{"formula": "aqueous-phase reaction Ge(SiH₃)₃-OH + OH⁻ breaking the Ge-O bond (cluster model of SiGe)", "case": "extra explicit waters: 3, etchant: 1 M, mechanism: associative", "xc": "ωB97M-V/C-PCM//B3LYP-D4", "remark": "this method missed its lab check", "Gibbs energy barrier at 25 °C (largest rise from the reactants or any minimum reached first) [kJ/mol]": 28.3, "log10 of the Eyring rate per bond in s⁻¹ (25 °C, 1 mol/L of etchant)": 7.8}
{"formula": "aqueous cleavage of the Si-C bond of Si(OH)2-CH2 in the ring Si(OH)2CH2(SiH2CH2) (a cluster model of SiC or SiCO) by HF2⁻", "case": "extra explicit waters: 3, etchant: 1 M, mechanism: associative", "xc": "r²SCAN-D4/SMD//B3LYP-D4", "remark": "this method missed its lab check", "Gibbs energy barrier at 25 °C (largest rise from the reactants or any minimum reached first) [kJ/mol]": 69.2, "log10 of the Eyring rate per bond in s⁻¹ (25 °C, 1 mol/L of etchant)": 0.7}